Q: What does r2SCAN+rVV10 shifted to the HSE06 gap give for Rb₂MgHf₂Se₆ (C2/m)?
A: The calculated E_onset − E_g is 0.60 eV, the E_onset (direct absorption, α = 10/μm) is 2.94 eV, the α_dir(589 nm) is 0.00 per μm and the photovoltaic efficiency limit of a 0.5 μm film from direct optical transitions is 6.1 %.

Task: estimate the r2SCAN+U shifted to the HSE06 gap result for TlBiMn₂O₆ (R3).
Answer: calculated E_onset − E_g 0.31 eV, E_onset (direct absorption, α = 10/μm) 1.19 eV, α_dir(589 nm) 36 per μm and photovoltaic efficiency limit of a 0.5 μm film from direct optical transitions 19.9 %